DFT results

formula	space group	system	functional	remark	result
V2AlC	P63/mmc	Sc on V's site	RPBE on r²SCAN geometries	not checked against measurements	solution energy (against bulk Sc and bulk V) 0.52 eV
NiSi2	Fm-3m	Sn on Ni's site, rich limits set by the pure elements or spontaneous vacancies, ignoring other compounds	RPBE on r²SCAN geometries	not checked against measurements	solution energy (Ni-rich, Sn from bulk Sn) 4.80 eV; solution energy (Si-rich, Sn from bulk Sn) 3.86 eV
orthorhombic NiSi	Pnma, orthorhombic	bromine trapped by the nickel vacancy, 5 Ni and 3 Si neighbouring Br, after migration of one Si from its own sublattice to that of Ni, energy to create the vacancy included, Br supplied by HBr liberating H₂, Ni removed to a pure Ni reservoir	r²SCAN	not checked against measurements	solution energy (without zero-point energy) 6.09 eV; solution energy (with zero-point energy) 6.10 eV
cubic Mo₃Si	Pm3̄n, cubic	Mn at the Mo position (Mn_{Mo})	r²SCAN	not checked against measurements	solution energy (against bulk Mn and bulk Mo) 0.59 eV
cubic Al₂Pt	Fm3̄m, cubic	iodine trapped by the platinum vacancy, I coordination: 8 Al, incl. E_f(V_Pt) vs. elemental Pt, I source: HI, H₂ released	r²SCAN	not checked against measurements	solution energy (without zero-point energy) 3.50 eV; solution energy (with zero-point energy) 3.51 eV
tetragonal Ta₄N₅	I4/m, tetragonal	interstitial La atom (Laᵢ)	RPBE on r²SCAN geometries	not checked against measurements; it pushes an atom of Ta off its site	solution energy (against bulk La) 2.63 eV
Ni interstitial in a-Zr₂Al₂O₇	-	charge state 0, averaged over the lowest-energy site in each cell	HSE06 on r²SCAN geometries	not checked against measurements; a learned potential made the glass; charge or spin leaves the guest in some cells; an electronic state is unsure	solution energy (against a free Ni atom) -1.46 eV
Ni3Si	Pm-3m	Y on Ni's site	PBEsol on r²SCAN geometries	not checked against measurements	solution energy (against bulk Y and bulk Ni) 2.34 eV
hexagonal TaN	P6̄m2, hexagonal	Ga at the Ta position (Ga_{Ta}), rich limits from the elemental reference phases or the onset of spontaneous vacancy formation, neglecting secondary compound phases	PBEsol on r²SCAN geometries	not checked against measurements	solution energy (Ta-rich, Ga from bulk Ga) 3.99 eV; solution energy (N-rich, Ga from bulk Ga) 1.32 eV
GeSe with an amorphous structure	-	one H2O molecule, most favorable site in one cell, center to nearest glass atom 2.83 Å before insertion, shortest contact after insertion 2.36 Å for H–Se	PBE0-D3(BJ) on r²SCAN+rVV10 geometries	not checked against measurements; a learned potential made the glass	solution energy (from the free gas, negative if bound) -0.49 eV
cubic CoSi₂	Fm3̄m, cubic	fluorine trapped by the silicon vacancy, F coordination: 1 Si + 2 Co, incl. E_f of the Si vacancy, μ_F from F₂(g), μ_Si from elemental Si	r²SCAN	not checked against measurements	solution energy (without zero-point energy) 0.47 eV; solution energy (with zero-point energy) 0.50 eV
cubic Al₂Au	Fm3̄m, cubic	Ti at the Au position (Ti_{Au}), rich limits from the elemental reference phases or the onset of spontaneous vacancy formation, neglecting secondary compound phases	RPBE on r²SCAN geometries	not checked against measurements	solution energy (Au-rich, Ti from bulk Ti) 3.28 eV; solution energy (Al-rich, Ti from bulk Ti) 2.03 eV
cubic AlOs	Pm3̄m, cubic	Be at the Al position (Be_{Al})	PBEsol on r²SCAN geometries	not checked against measurements	solution energy (against bulk Be and bulk Al) 1.09 eV
hexagonal Pd₂Si	P6̄2m, hexagonal	interstitial Mn atom (Mnᵢ)	PBEsol on r²SCAN geometries	not checked against measurements	solution energy (against bulk Mn) 1.08 eV
cubic AlMo₃	Pm3̄n, cubic	Ag at the Mo position (Ag_{Mo})	r²SCAN	not checked against measurements	solution energy (against bulk Ag and bulk Mo) 2.54 eV
hexagonal WC	P6̄m2, hexagonal	interstitial Be atom (Beᵢ)	RPBE on r²SCAN geometries	not checked against measurements	solution energy (against bulk Be) 0.76 eV
Nb2N	P-31m	Rh on N's site, the lowest of the inequivalent sites, rich limits set by the pure elements or spontaneous vacancies, ignoring other compounds	PBEsol on r²SCAN geometries	not checked against measurements	solution energy (Nb-rich, Rh from bulk Rh) 3.60 eV; solution energy (N-rich, Rh from bulk Rh) 6.82 eV
atomic Rh incorporated interstitially in silicon-rich a-SiN:H ([H] = 13 at.%)	-	q = -1, midgap Fermi level, mean over the most stable site in each supercell	HSE06 on r²SCAN geometries	not checked against measurements; the glass is a bond-switching model	solution energy (against a free Rh atom) -4.38 eV
cubic ZrC	Fm3̄m, cubic	interstitial Na atom (Naᵢ)	PBEsol on r²SCAN geometries	not checked against measurements	solution energy (against bulk Na) 7.44 eV
NbB2	P6/mmm	Ni on Nb's site	PBEsol on r²SCAN geometries	not checked against measurements	solution energy (against bulk Ni and bulk Nb) 2.07 eV
hexagonal Hf	P6₃/mmc, hexagonal	Mn substitutional (Mn_{Hf})	RPBE on r²SCAN geometries	not checked against measurements	solution energy (against bulk Mn) 0.50 eV
TiN	Fm-3m	Bi on Ti's site, rich limits set by the pure elements or spontaneous vacancies, ignoring other compounds	RPBE on r²SCAN geometries	not checked against measurements	solution energy (Ti-rich, Bi from bulk Bi) 8.10 eV; solution energy (N-rich, Bi from bulk Bi) 6.33 eV
MoN	Pnma	In on N's site, rich limits set by the pure elements or spontaneous vacancies, ignoring other compounds	RPBE on r²SCAN geometries	not checked against measurements; the perfect host can distort, which makes this less sure	solution energy (Mo-rich, In from bulk In) 8.08 eV; solution energy (N-rich, In from bulk In) 8.52 eV
cubic WN	Pm3̄m, cubic	Sb at the W position (Sb_{W}), rich limits from the elemental reference phases or the onset of spontaneous vacancy formation, neglecting secondary compound phases	r²SCAN	not checked against measurements	solution energy (W-rich, Sb from bulk Sb) 5.16 eV; solution energy (N-rich, Sb from bulk Sb) 4.20 eV